Calculated properties

| formula | space group | functional | result |
|---|---|---|---|
| Ba3Sb2 | I-42d | r²SCAN+rVV10 | occupation n_5p per Ba atom 6.0; centroid of the occupied Ba 5p PDOS (E_VBM = 0) -13.56 eV; occupation n_5s per Sb atom 1.8; centroid of the occupied Sb 5s PDOS (E_VBM = 0) -7.78 eV; occupation n_5p per Sb atom 5.0; centroid of the occupied Sb 5p PDOS (E_VBM = 0) -0.99 eV |
| Zr6ZnIn | Pm-3 | r2SCAN | occupation n_5p per In atom 2.5; centroid of the occupied In 5p PDOS (EF = 0) -2.39 eV |
| Ti4Nb2Sn3C3 | C2/c | r2SCAN | occupation n_3d per Ti atom 2.9; centroid of the occupied Ti 3d PDOS (EF = 0) -2.63 eV; occupation n_4d per Nb atom 4.2; centroid of the occupied Nb 4d PDOS (EF = 0) -3.25 eV; occupation n_5s per Sn atom 1.4; centroid of the occupied Sn 5s PDOS (EF = 0) -7.95 eV |
| SnTe | Pm-3m | r²SCAN+rVV10 | occupation n_5s per Sn atom 1.9; centroid of the occupied Sn 5s PDOS (EF = 0) -6.28 eV; occupation n_5p per Sn atom 1.9; occupation n_5s per Te atom 1.9; centroid of the occupied Te 5s PDOS (EF = 0) -10.93 eV; occupation n_5p per Te atom 4.2 |
| K2Cd(SeCN)4·2H2O | C2/c | r²SCAN+rVV10 | occupation n_2p per O atom 5.0; centroid of the occupied O 2p PDOS (E_VBM = 0) -4.53 eV; occupation n_2p per N atom 3.6; centroid of the occupied N 2p PDOS (E_VBM = 0) -3.38 eV; occupation n_1s per H atom 0.4; centroid of the occupied H 1s PDOS (E_VBM = 0) -7.60 eV |
| Rb4Ba2SnSb4 | Cc | r²SCAN+rVV10 | occupation n_4p per Rb atom 6.0; centroid of the occupied Rb 4p PDOS (E_VBM = 0) -11.96 eV; occupation n_5p per Ba atom 6.0; centroid of the occupied Ba 5p PDOS (E_VBM = 0) -13.69 eV; occupation n_5s per Sn atom 1.4; centroid of the occupied Sn 5s PDOS (E_VBM = 0) -7.52 eV |
| LiScHfS4 | Imma | r2SCAN | occupation n_3d per Sc atom 1.6; occupation n_5d per Hf atom 2.5; occupation n_3p per S atom 4.8; centroid of the occupied S 3p PDOS (E_VBM = 0) -2.09 eV |
| La4NiGe3 | Pmm2 | r2SCAN | occupation n_4s per Ge atom 1.3; centroid of the occupied Ge 4s PDOS (EF = 0) -8.31 eV; occupation n_4p per Ge atom 2.8; centroid of the occupied Ge 4p PDOS (EF = 0) -2.32 eV |
| LaFeAl11 | C2/m | r2SCAN | occupation n_3p per Al atom 2.1; centroid of the occupied Al 3p PDOS (EF = 0) -4.17 eV |
| Sr2Au5Sn2 | C2/m | r2SCAN | occupation n_5d per Au atom 9.7; centroid of the occupied Au 5d PDOS (EF = 0) -4.71 eV; occupation n_5s per Sn atom 1.7; centroid of the occupied Sn 5s PDOS (EF = 0) -7.47 eV; occupation n_5p per Sn atom 3.1; centroid of the occupied Sn 5p PDOS (EF = 0) -3.38 eV |
| C18H12N2NiS2 | P21/c | r²SCAN+rVV10 | occupation n_2p per N atom 3.3; centroid of the occupied N 2p PDOS (E_VBM = 0) -5.88 eV; occupation n_1s per H atom 0.6; centroid of the occupied H 1s PDOS (E_VBM = 0) -7.22 eV; occupation n_3d per Ni atom 8.4; centroid of the occupied Ni 3d PDOS (E_VBM = 0) -2.42 eV |
| Cu2HfTe2S | C2/m | r2SCAN | occupation n_3d per Cu atom 9.8; centroid of the occupied Cu 3d PDOS (E_VBM = 0) -3.02 eV; occupation n_5d per Hf atom 2.9; occupation n_5s per Te atom 1.8; centroid of the occupied Te 5s PDOS (E_VBM = 0) -11.84 eV; occupation n_5p per Te atom 4.5 |
| YPtAg | P-1 | r2SCAN | occupation n_4d per Y atom 2.1; centroid of the occupied Y 4d PDOS (EF = 0) -2.63 eV; occupation n_5d per Pt atom 9.1; centroid of the occupied Pt 5d PDOS (EF = 0) -3.11 eV; occupation n_4d per Ag atom 9.8; centroid of the occupied Ag 4d PDOS (EF = 0) -4.97 eV |
| Sm2Pd2In | P4/mbm | r2SCAN | occupation n_5p per In atom 2.2; centroid of the occupied In 5p PDOS (EF = 0) -2.05 eV |
| Mg3Ru2CuSn3 | P-62m | r2SCAN | occupation n_4d per Ru atom 7.8; centroid of the occupied Ru 4d PDOS (EF = 0) -1.93 eV; occupation n_3d per Cu atom 9.8; centroid of the occupied Cu 3d PDOS (EF = 0) -3.62 eV; occupation n_5s per Sn atom 1.5; centroid of the occupied Sn 5s PDOS (EF = 0) -7.95 eV |
| C4H7BrINS2 | Cc | r²SCAN+rVV10 | occupation n_2p per C atom 2.8; centroid of the occupied C 2p PDOS (E_VBM = 0) -5.51 eV; occupation n_1s per H atom 0.7; centroid of the occupied H 1s PDOS (E_VBM = 0) -5.51 eV; occupation n_2p per N atom 3.0; centroid of the occupied N 2p PDOS (E_VBM = 0) -5.46 eV |